Calculated properties

Crystal & Symmetry & System & Method & Remark & Result \\
\hline
ZnCd₂S₃ & #5 & ε_biax = +2% in the (001) plane & DFT (PBEsol) & - & calculated minimum direct energy gap 1.099 eV \\
AlGaAsSb & #156 & ε_biax = +2% in the (0001) plane & optB88-vdW & - & mean atomic volume 27.8 Å³/atom \\
Ga₂BC₂ & #139 & - & PET-OMAD-S (machine-learned potential) & - & isotropic shear modulus μ (Hill approximation) 38.17 GPa; E_Hill 104.2 GPa; elastic tensor component C11 275.0 GPa; elastic tensor component C12 -7.83 GPa; elastic tensor component C13 75.38 GPa; elastic tensor component C33 360.1 GPa \\
InSc₆YN₈ & #12 & ε_biax = +1.5% in the (001) plane & DFT (PBEsol) & - & mean atomic volume 12.0 Å³/atom \\
ZnNaHBr₂ & #47 & - & DFT (PBEsol) & - & hole conductivity effective mass (directional harmonic mean) 0.793 m_e \\
TaSi₄C₂Ge₃ & #160 & - & DFT (r2SCAN) & - & mean density of states in a window of roughly ±0.2 eV centred on E_F 0.326 states/eV per atom \\
Ge₄SSeTe₂ & #6 & - & r²SCAN+rVV10 & - & hole conductivity effective mass (directional harmonic mean) 0.322 m_e \\
SnAl₂O₅ & #62 & - & DFT (PBE) & doubtful: it includes the strain energy of another functional's geometry & formation energy from the elements -2.33 eV per atom \\